trigonal K$_3$IrO$_5$ in P3$_1$21 by r2SCAN → energy above hull (E$_{hull}$) 0.0 meV per atom, atomization energy per atom 3.97 eV/atom, volumetric mass density 4.16 g/cm3, ΔH$_f$ (incl. SOC) -1.329 eV/atom
orthorhombic Sr$_2$Fe$_2$O$_5$ in Ima2 by r2SCAN+U → logarithmic volume derivative of the magnetic moment 0.08, bulk modulus of elasticity 128 GPa
monoclinic C$_{12}$H$_{14}$CuN$_4$O$_4$ in P2$_1$ by r2SCAN+rVV10 → average volume per atom 9.4 A^3/atom
orthorhombic La$_2$Zn$_5$Sn in Cmcm by r2SCAN → bulk modulus K 71 GPa